The reaction [C2H3O2]* + MoO2Cl2 → Cl* + [C2H3O2]MoO2Cl at a full inhibitor layer of acetic acid (bound by AcOH + OH* → C2H3O2* + H2O; 3.4 per nm²) on a-SiO$_{2}$ with a surface OH coverage of 4.1 per nm² (1.45 nm² cell) was studied in r2SCAN+rVV10 (remark: an unconfirmed saddle; one patch of a glass that a learned potential made; the slab has a lower form), where its Bader charge of the reacting Si atom at the transition state equals 3.31 e, its Bader charge of the reacting O atom at the transition state equals -1.32 e, its Bader charge of the reacting Mo atom at the transition state equals 2.55 e and its Bader charge of the reacting Cl atom at the transition state equals -0.58 e.